{"compound": "MgB2C2", "space_group": "Cmce", "system": "V on Mg's site, site 8d at 0.15 0 0", "method": "HSE", "ε(1+/0) − E_v [eV]": 0.22, "E_c − ε(1+/0) [eV]": 1.67, "ε(0/1-) − E_v [eV]": 1.87, "E_c − ε(0/1-) [eV]": 0.02}
{"compound": "AlTa3(PO4)6", "space_group": "R3", "system": "evaluated at temperature T = 300 K", "method": "r²SCAN", "lattice thermal conductivity (k_L) [W m-1 K-1]": 1.6, "k_L (no isotope scattering) [W m-1 K-1]": 1.6, "κ_L at 100 nm grain size [W m-1 K-1]": 1.4, "lattice contribution to the thermal diffusivity [mm²/s]": 0.85, "heat-capacity-weighted anharmonic linewidth-to-frequency ratio in percent": 2.6}
{"compound": "orthorhombic FeB(001)/cubic AlP(110) interface", "method": "r2SCAN+rVV10", "remark": "this method failed a lab check: work of separation", "work of separation [J/m²]": 2.01}
{"compound": "KTl2OsCl8", "space_group": "P2/m", "method": "r2SCAN+rVV10", "osmium electric field gradient (V_zz) [×10²¹ V/m²]": -17.1, "(V_xx − V_yy)/V_zz at the Os site": 0.02, "abs(C_Q) for Os [MHz]": 355, "Os NQR frequency ν_NQR (highest line) [MHz]": 177}
{"compound": "KNa3Au2As2", "space_group": "Pm", "method": "r²SCAN", "abs(C_Q) for Au [MHz]": 622, "Au NQR frequency ν_NQR (highest line) [MHz]": 321}
{"compound": "InGaO3", "space_group": "R-3", "system": "interstitial Ga, in the growth that favours it most", "method": "r2SCAN with HSE06 band edges", "remark": "further charges may be stable", "formation energy E_f of the defect with charge +1 for a Fermi level at the top of the valence band [eV]": -0.63}
{"compound": "VCoNiPt", "space_group": "Pmmm", "method": "r2SCAN with spin–orbit coupling", "anisotropy constant K [MJ/m³]": 0.76, "MCA energy [meV per magnetic atom]": 0.12}
{"compound": "VCrMn2", "space_group": "P4/mmm", "method": "r2SCAN with spin–orbit coupling", "anisotropy constant K [MJ/m³]": 0.020, "MCA energy [meV per magnetic atom]": 0.0017}
{"compound": "orthorhombic FeSe2(001)/monoclinic Nb2O5(100)", "method": "r2SCAN+rVV10 with HSE06 band edges", "VBO (FeSe2 relative to Nb2O5) [eV]": 2.86, "CBO (FeSe2 relative to Nb2O5) [eV]": 0.32}
{"compound": "MnIr2Al8", "space_group": "Immm", "method": "r²SCAN", "antiferromagnetic-to-paramagnetic transition temperature [K]": 170, "magnetic transition temperature (MFA) [K]": 249, "Curie–Weiss temperature [K]": 148, "width of the magnon spectrum [meV]": 93, "max. magnon speed [km s⁻¹]": 32}
{"compound": "Pd5AuAl", "space_group": "P4/mmm", "method": "r²SCAN", "gold electric field gradient (V_zz) [×10²¹ V/m²]": 1.93, "(V_xx − V_yy)/V_zz at the Au site": 0.00, "abs(C_Q) for Au [MHz]": 25.5, "Au NQR frequency ν_NQR (highest line) [MHz]": 12.7}
{"compound": "Cr2VTe4", "space_group": "C2/m", "method": "r2SCAN with spin–orbit coupling", "orbital moment of Cr with magnetisation in the [1 0 0.52] direction [μB]": 0.019, "orbital moment of V with magnetisation in the [1 0 0.52] direction [μB]": -0.035, "Cr orbital moment for magnetization along the b axis [μB]": 0.021}
{"compound": "KHg2", "space_group": "Imma", "method": "r²SCAN", "mercury electric field gradient (V_zz) [×10²¹ V/m²]": 7.68, "(V_xx − V_yy)/V_zz at the Hg site": 0.10}
{"compound": "33R-SiC", "system": "conduction electrons", "method": "HSE06 with spin–orbit coupling", "Seebeck coefficient S at T = 900 K and doping concentration 1e+18 cm⁻³ [μV K⁻¹]": -655, "Seebeck coefficient S at T = 900 K and doping concentration 1e+19 cm⁻³ [μV K⁻¹]": -457, "Seebeck coefficient S at T = 900 K and doping concentration 1e+20 cm⁻³ [μV K⁻¹]": -263, "Seebeck coefficient S at T = 900 K and doping concentration 1e+21 cm⁻³ [μV K⁻¹]": -95}
{"compound": "antiperovskite Mg3BiN", "system": "oxygen on the bismuth site (O_Bi), at the chemical potential limit most favorable to the defect", "method": "r2SCAN with HSE06 band edges", "formation energy E_f of the defect with charge +1 for a Fermi level at the top of the valence band [eV]": 1.96}
{"compound": "hexagonal SrPd5(0001)/monoclinic Al2Ge2O7(11-1) interface", "method": "r2SCAN+rVV10", "interface dipole potential [eV]": -1.82}
{"compound": "amorphous Ti0.7Si0.3O2 on GaN", "method": "r²SCAN", "remark": "a learned potential made the glass", "gate dielectric density [g/cm³]": 2.544, "ion-clamped dielectric constant of the insulator": 3.260}
{"compound": "Ca2Ni3IrGe4", "space_group": "P-4m2", "method": "r²SCAN", "abs(C_Q) for Ir [MHz]": 11.5, "Ir NQR frequency ν_NQR (highest line) [MHz]": 5.73}
{"compound": "Ca5Sb2P", "space_group": "Pnma", "method": "r2SCAN+rVV10", "V/N [Å³ per atom]": 28.5}
{"compound": "BaRuO4F", "space_group": "P-1", "method": "r²SCAN", "(V_xx − V_yy)/V_zz at the Ru site": 0.19}
{"compound": "BiInO4(111)", "space_group": "P2/c", "system": "top layer O, then O, from the bulk band edges", "method": "r²SCAN", "surface EA [eV]": 5.74}
{"compound": "Sc6AtO12", "space_group": "R-3", "method": "HSE", "calculated smallest valence-to-conduction band separation at the same k-point [eV]": 1.32, "calculated electronic band gap E_g with SOC included [eV]": 1.31}
{"compound": "Ra2HgSb2", "space_group": "Ibam", "method": "r2SCAN+rVV10", "mercury electric field gradient (V_zz) [×10²¹ V/m²]": 3.19, "(V_xx − V_yy)/V_zz at the Hg site": 0.32, "abs(C_Q) for Hg [MHz]": 29.8, "Hg NQR frequency ν_NQR (highest line) [MHz]": 15.2}
{"compound": "calcium ferrite-type SrSc2O4", "system": "iron on the scandium site (Fe_Sc), 4c site at fractional coordinates (0.07, 0.25, 0.39), growth optimized for forming this defect", "method": "r2SCAN with HSE06 band edges", "remark": "further charges may be stable", "formation energy E_f of the defect with charge +2 for a Fermi level at the top of the valence band [eV]": -1.93, "formation energy E_f of the defect with charge +1 for a Fermi level at the top of the valence band [eV]": -0.79}